Crystal & Symmetry & Theory & Magnetization M [μB per atom] \\
\hline
PbVO$_{3}$ & No. 74 & r2SCAN+U & 0.00 \\